Computed values

Formula & Symmetry & System & Method & Remark & Franck–Condon shift d$_{FC}$ in charge state -1, from the geometry of charge state -2 [eV] & Huang–Rhys factor S for relaxation in charge state -1 from the geometry of charge state -2 & ħΩ (charge -1, -1/-2 configuration coordinate) [meV] & Franck–Condon shift d$_{FC}$ in charge state -2, from the geometry of charge state -1 [eV] & Huang–Rhys factor S for relaxation in charge state -2 from the geometry of charge state -1 & ħΩ (charge -2, -1/-2 configuration coordinate) [meV] \\
\hline
monoclinic HfO2 & P21/c & Y on Hf's site next to interstitial H, net spin 1 μB at charge -1 and 0 μB at charge -2, in a metastable form at charge -2 & DD-r2SCAN & one charge is never the lowest (negative U); a lower electronic state was found; the pair isn't bound at some charges; such values missed their lab check & 0.85 & 23 & 28 & 0.65 & 17 & 27 \\